formula; case; method; remark; ⁹¹Zr isotropic hyperfine coupling constant [MHz]
monoclinic O2Zr; Y dopant on a Zr site adjacent to a Sc dopant on a Zr site (Y_Zr–Sc_Zr), charge -1, spin 1/2, about C1 symmetry, nucleus: Zr with 7 O at 2.06 to 2.19 Å, 2.18 Å from the atom with the most spin; r2SCAN on HSE06 geometries; "this charge is never the stable one; the isotropic part is numerically unsure by about 3 MHz; the isotropic part lacks core polarization; in a test radical the isotropic part was over 25% off the all-electron value"; 9.99